a-SiO₂–SrO (72 mol% SiO₂, 28 mol% SrO) by r2SCAN (remark: a learned potential made the glass) => dielectric constant κ (static) 6.82